Calculated properties

r²SCAN run on Al6Co5Ru in C2/m, No. 12, nickel on the cobalt site (NiCo) (site 1 of 3), 1-in-15 replacement finished: ΔE_sub = -0.21 eV
MVS run on Hf3PTe3 in P21/m, No. 11, (010) surface, 3.8 Å slab finished: DOS within ~0.2 eV of E_F = 0.403 states/eV per atom
HISS run on MgHfPtPd in F-43m, (110) surface, 6.8 Å film finished: calculated bandgap energy = 0.00 eV
r2SCAN+rVV10 run on Hf3Rh4In in R-3m, neutral Hf-on-Rh antisite (8-fold site), 32-atom cell finished: DOS within ~0.4 eV of E_F = 0.684 states/eV per atom
r²SCAN run on In3RuY2 in P63/mmc, No. 194 finished: average volume per atom = 22.5 Å^3/atom
HSE06 run on VNb4TaC3 in P3m1, No. 156, germanium on the carbon site (Ge_C) (next to 3 Nb and 3 V), 1-in-12 replacement finished: DOS within ~0.4 eV of E_F = 0.365 states/eV per atom
LDA run on V2MoPd in P4/mmm finished: DOS within ~0.2 eV of E_F = 1.179 states/eV per atom, average v_F = 2.780 10⁵ m/s
PBEsol run on MnLaSiN in P4/nmm, No. 129, iron on the manganese site (FeMn), 1-in-8 replacement finished: DOS within ~0.4 eV of E_F = 0.438 states/eV per atom, spin polarization near E_F = 21.67 %, total spin magnetic moment of the cell = 10.73 Bohr magnetons, largest local spin magnetic moment μ_spin = 1.648 Bohr magnetons